First-principles data

SevenNet-0 (machine-learned potential) gives cubic perovskite HfCaO3 an average volume per atom of 13.8 A^3/atom.
DFT-PBEsol predicts that ordered In0.5Sc0.5N (space group P3m1, no. 156) (on the lattice of InGaN2) has a bulk modulus of 214 GPa.
r2SCAN+rVV10 gives WZ GaAs a calculated VBM–CBM gap of 1.00 eV. When GaAs (cubic, F-43m) is measured, the band gap is 1.35 eV.
r2SCAN+rVV10 predicts that PtSn3Se8 (space group P-3m1, no. 164) (-1.6% biaxial strain in the (0001) plane) has an a of 3.741 Å, a cell parameter along the c axis of 24.51 Å, a density of 6.614 g/cc, an average nearest-neighbor distance of 2.649 Å, a shortest Sn–neighbor distance in the first coordination shell of 2.692 Å and a d_max from Sn to its first coordination shell of 2.693 Å.
PET-MAD-S 1.6 (machine-learned potential) predicts that PbCdP2 (space group R3m, no. 160) has a single-crystal elastic constant C44 of 19.00 GPa, an isotropic Poisson ratio (VRH) of 0.325, an aggregate compressional wave velocity V_P of 3.753 km/s, a transverse acoustic velocity v_T in polycrystalline form of 1.913 km/s and a θ_D from the mean sound velocity of 212.3 K.
DFT-PBEsol gives Hf2ZrTiO8 (space group Cm) (at 4 GPa) a reciprocal of the direction-averaged inverse hole effective mass of 2.683 m₀.
RPBE predicts that Co3Au3Sn2 (space group R3m) has a DOS within ~0.2 eV of E_F of 0.761 states/eV per atom, a spin polarisation near the Fermi level of -49.53 % and a maximum site-projected spin moment of 1.635 μ_B.
DFT-PBE predicts that HgMgSeTe (space group R3m) has an E_form of -0.57 eV per atom.
r2SCAN+SOC gives Cu a DOS within ~0.2 eV of E_F of 0.285 states/eV per atom and an average electron speed at the Fermi level of 11.40 10⁵ m/s.
DFT-PBEsol gives AgTh2 (space group I4/mcm, no. 140) a single-crystal elastic constant C33 of 117.1 GPa, a single-crystal elastic constant C44 of 35.56 GPa, an isotropic Poisson ratio (VRH) of 0.341, an aggregate compressional wave velocity V_P of 3.207 km/s, a transverse acoustic velocity v_T in polycrystalline form of 1.577 km/s and a θ_D from the mean sound velocity of 176.2 K.
DFT (LDA) gives LaNaO2 (space group R-3m, no. 166) a minimum optical phonon frequency ω_min at the Γ point (imaginary modes negative) of 108.4 cm^-1, a mean clamped-ion dielectric constant of 3.893, a long-wavelength refractive index n_∞ averaged over polarisation directions of 1.973 and a birefringence (n_e − n_o) of -0.258.
DFT-PBE predicts that TiO2 (space group P42/nmc) (remark: without LO-TO splitting) has a highest-frequency Γ mode without LO–TO splitting of 633 cm^-1. Experiment gives TiO2 (rutile, P42/mnm) a highest zone-centre phonon of 826 cm⁻¹ (B2g, highest Raman-active mode).
DFT-PBE predicts that ordered Ga0.5Al0.5As0.5Sb0.5 (space group R3m, no. 160) has a minimum optical phonon frequency ω_min at the Γ point (imaginary modes negative) of 55.64 cm^-1.
DFT-PBE gives Mo (space group Fm-3m) (remark: doubtful: the cell is unstable against strain in DFT) a single-crystal elastic constant C11 of 100.9 GPa, a single-crystal elastic constant C12 of 307.4 GPa and a single-crystal elastic constant C44 of -26.51 GPa.
PET-OMat-S (machine-learned potential) gives LiPt7 (space group Fm-3m, no. 225) (on the lattice of Pt7Cu) a bulk modulus of 204 GPa.
r2SCAN+rVV10 predicts that LaTaO4 (space group P2/c) (+0.5% uniaxial strain along [001]) has an effective mass of electrons of 1.60 m₀.
DFT-PBE gives GaIn5As6 (space group Pm, no. 6) (-0.75% biaxial strain in the (010) plane) an E(ε) − E(0) of 0.981 meV/atom and a mean biaxial stress (tension positive) of -0.660 GPa.
PET-OMAD-S+D3(BJ) (machine-learned potential) predicts that CdI2-type SnSe2 (+1.2% biaxial strain in the (0001) plane) (remark: doubtful: it relaxed to a cell whose proportions differ from the given one's by over 8%) has an E(ε) − E(0) of 1.796 meV/atom and a mean biaxial stress (tension positive) of 0.965 GPa.
PET-MAD-S 1.6 (machine-learned potential) predicts that V3GeTe5Se (space group Fmm2, no. 42) has a modulus of rigidity (Hill average) of 50.73 GPa, a Young's modulus (Voigt–Reuss–Hill average) of 126.8 GPa, an isotropic Poisson ratio (VRH) of 0.250, an aggregate compressional wave velocity V_P of 4.523 km/s, a transverse acoustic velocity v_T in polycrystalline form of 2.612 km/s and a θ_D from the mean sound velocity of 312.7 K.
DFT-PBE predicts that ordered In0.25Ga0.75Sb (space group Pmm2, no. 25) (+5.4% shear strain between [001] and [100]) has an average nearest-neighbor distance of 2.695 Å, a shortest Ga–neighbor distance in the first coordination shell of 2.675 Å and a d_max from Ga to its first coordination shell of 2.745 Å.
DFT (r2SCAN) gives a two-dimensional (2D) nanosheet of VS2 (+3% uniaxial strain in its plane, at right angles to a shortest lattice vector) a work function of 5.65 eV.
PBEsol+D3 predicts that CdHgSTe (space group R3m) (+2.25% shear strain between [1-100] and [0001]) has an E(ε) − E(0) of 0.339 meV/atom and a σ_shear of 0.174 GPa.
DFT-PBE gives Al4CoRhIr2 (space group P4/mmm, no. 123) an average volume per atom of 13.2 A^3/atom.
DFT-PBEsol predicts that ZnSiN2 (space group P3m1, no. 156) (+2.4% biaxial strain in the (0001) plane) has a minimum optical phonon frequency ω_min at the Γ point (imaginary modes negative) of 165.0 cm^-1.